compound & case & functional & remark & result \\
\hline
fluorine-terminated silicon (100) in the 2×1 reconstruction (one F at each end of every dimer) & one impact of a neutral 15 eV Ar atom, incident along the normal, aimed at a point 0.1 Å from the highest atom, which is F, on a line that passes 0.11 Å from F 1.5 Å above the top and 0.60 Å from Si at the top, slab at 0 K, depths below the host's highest atom, negative above it & r2SCAN molecular dynamics & the total energy wasn't well conserved; one trajectory, not a mean & gain in potential energy (at 441.6 fs) 7.60 eV; gain in potential energy (at 525.6 fs) 6.81 eV \\
bare Pt(111) surface & one impact of a neutral 14.3 eV Xe atom, θi = 45° from the normal, impact parameters b1 = 1.69 Å and b2 = 0.41 Å (both top-layer Pt), Ts = 0 K, depth = 0 at the topmost host atom, negative above & r2SCAN molecular dynamics & one trajectory, not a mean & gain in potential energy (at 77.5 fs) 3.75 eV; gain in potential energy (at 91.4 fs) 2.74 eV; gain in potential energy (at 128.8 fs) 3.11 eV; gain in potential energy (at 165.8 fs) 3.20 eV; gain in potential energy (at 202.2 fs) 3.33 eV; gain in potential energy (at 238.6 fs) 3.19 eV \\